Computed values

## YCoO₃ (yttrium orthocobaltite) (No. 62), Coᵢ defect
r²SCAN with HSE06 band edges results
remark: further charges may be stable
FWHM at room temperature of the luminescence from hole capture by a centre of charge +1: 0.39 eV